Task: estimate the r²SCAN+rVV10 result for triclinic silver(II) fluorosulfate (P-1).
Answer: avg. Bader charge (Ag) 1.22 e, avg. Bader charge (S) 4.07 e, avg. Bader charge (O) -1.32 e and avg. Bader charge (F) -0.72 e

Task: estimate the r²SCAN+rVV10 result for CaIn2SnTe4 (P2/m).
Answer: avg. Bader charge (Ca) 1.44 e, avg. Bader charge (In) 0.71 e, avg. Bader charge (Sn) 0.66 e and avg. Bader charge (Te) -0.88 e